With r²SCAN+rVV10, we obtain for BiAgRb2Br6 in I4/m a static dielectric constant of 11.

With DFT (r2SCAN), we obtain for BiLi2SbO6 in C2 a static dielectric constant of 9.

Calculations on Li2NaF3 in P-62m with r²SCAN+rVV10 yield a static dielectric constant of 8.

Calculations on Na4WO5 in P-1 with hybrid DFT (HSE06) yield a static dielectric constant of 13.

Calculations on HgNbVO6 in C2/m with r²SCAN+D4 yield a static dielectric constant of 17.

Calculations on YTeCl in Pmmn with r²SCAN+D4 yield a static dielectric constant of 11.

With DFT (r2SCAN), we obtain for La2MgGeO6 in R-3 a static dielectric constant of 26.

With DFT (r2SCAN), we obtain for Cs2PoS2 in Immm a static dielectric constant of 48.

Calculations on LiRbCl2 in Cmcm with r²SCAN+rVV10 yield a static dielectric constant of 8.

With r²SCAN+rVV10, we obtain for BiNaTe2 in R-3m a static dielectric constant of 42.

Calculations on IrKS2 in R-3m with DFT (r2SCAN) yield a static dielectric constant of 10.

With DFT (r2SCAN), we obtain for KBiC2O6 in C2/c a static dielectric constant of 14.